Calculations on CuHg2GaTeS3 (P1) with DFT (LDA) yield a volume of 23.0 Å³ per atom.
Calculations on Pb4SnS3Se2 (Imm2, no. 44) with DFT-HSE06 (remark: doubtful) yield a mean electron mass of 0.15 electron masses.
Calculations on As3BN4 (P-43m) (on the lattice of In3BN4) with DFT-HSE06 yield a lowest optical phonon at the zone centre (negative if imaginary) of -269.9 cm⁻¹.
Calculations on Ag2CuSbTe4 (I-42m, no. 121) with DFT-PBEsol (remark: without LO-TO splitting) yield a top optical phonon of 179 cm⁻¹.
Calculations on Cu3Ge (I4/mmm, no. 139) with DFT-r2SCAN yield a resistivity at 300 K of 7.4 μΩ cm.
With PBE0, we obtain for InGa2AlAsSb3 (Cm, no. 8) a calculated band gap of 1.51 eV.
With r²SCAN+rVV10, we obtain for SrPbHf2O6 (Imm2, no. 44) (on the lattice of BaPbHf2O6) a calculated band gap of 3.99 eV.
Calculations on Fe6AlGaGe4 (Immm, no. 71) with DFT-r2SCAN yield a volume of 14.6 Å³ per atom.